We ran r²SCAN+rVV10 on a Pb substitutional on Ga (PbGa) in D03 Fe3Ga (Fm-3m, No. 225) (1-in-8 replacement) and found that its DOS within ~0.4 eV of E_F is 0.752 states/eV per atom, its near-E_F spin polarization is -55.51 % and its maximum local spin moment is 2.734 Bohr magnetons. When a neutral Se vacancy (site 6 of 7) in Ti2Pt2Se7Te (Pm) (24-atom cell) is calculated with r2SCAN, the DOS within ~0.4 eV of E_F is 0.392 states/eV per atom. When a neutral Ni vacancy defect (VNi) in PtPdNi4 (F-43m, No. 216) (24 atoms/cell) is calculated with r²SCAN+rVV10, the DOS within ~0.4 eV of E_F is 1.118 states/eV per atom, the near-E_F spin polarization is -75.36 %, the net spin magnetic moment per cell is 14.24 Bohr magnetons and the maximum local spin moment is 0.974 Bohr magnetons. When a La substitutional on Ca (LaCa) in rhombohedral CaC6 (1-in-8 replacement) is calculated with PBEsol, the DOS within ~0.4 eV of E_F is 0.208 states/eV per atom.